Calculated properties

When the barium scandium silver telluride BaScAgTe3 [Cmcm] is calculated with r²SCAN, the computed band gap is 0.70 eV.
We ran AM05 on TaSi2C3 [P3m1] (+2% uniaxial strain along [0001]) and found that its computed band gap is 0.00 eV.
When Zn2HgAsI3 [Pm] is calculated with r²SCAN, the computed band gap is 1.22 eV.
When the potassium copper oxide KCuO [I4/mmm] is calculated with HSEsol, the computed band gap is 2.84 eV.
When LaAgMo2O8 [I-4] is calculated with r²SCAN+rVV10, the computed band gap is 2.73 eV.
When intermetallic NbAuAl2 [P4/mmm] is calculated with optB88-vdW, the computed band gap is 0.00 eV.
We ran HISS on CaLa2GeN [P4/mmm] (lattice parameters set to CaLa2SnN values) and found that its computed band gap is 0.00 eV.
We ran HSE06 on V3Zn [Pm-3n] and found that its computed band gap is 0.00 eV.
When the sodium barium phosphide Na4BaP2 [R-3m] is calculated with GW (G0W0 from PBEsol), the computed band gap is 1.57 eV.
When the titanium niobium carbide TiNb2C2 [Immm] is calculated with r²SCAN+rVV10, the computed band gap is 0.00 eV.
We ran r²SCAN on intermetallic Li5Pd [P-62m] and found that its computed band gap is 0.00 eV.
We ran rev-vdW-DF2 on intermetallic Ba2SrIn [P4/mmm] and found that its computed band gap is 0.00 eV.
We ran optB86b-vdW on the rhodium aluminum silicide Rh2AlSi2 [P-3m1] (lattice parameters set to Ni2AlSi2 values) and found that its computed band gap is 0.00 eV.
We ran HISS+SOC on Hf4GaC2Se [P-6m2] and found that its computed band gap is 0.00 eV.
When Nb2MoRu9 [P-3m1] is calculated with LDA, the computed band gap is 0.00 eV.
We ran HISS on In4NAs3 [P3m1] (at a pressure of 3 GPa) and found that its computed band gap is 0.00 eV.
When SiC (silicon carbide) [Pnnm] is calculated with r²SCAN50, the computed band gap is 3.53 eV. In experiments on SiC (6H, P63mc), the band gap is 3.02 eV.
When the lithium magnesium tin sulfide Li2MgSnS4 [P2/m] is calculated with HSE06, the computed band gap is 1.51 eV.
When ZnSiO3 [Amm2] is calculated with LDA, the computed band gap is 2.98 eV.
We ran HLE16 on ordered ZnSn0.5Si0.5O3 [R3] and found that its computed band gap is 3.58 eV.
We ran LDA on Nb2TaMo [C2/m] and found that its computed band gap is 0.00 eV.
We ran HSE06 on V3S5Se [Cm] and found that its computed band gap is 0.00 eV.
When Ag4BC [P4/mmm] is calculated with mBEEF, the computed band gap is 0.00 eV.
When RhAl3 [Pm-3n] is calculated with rVV10, the computed band gap is 0.00 eV.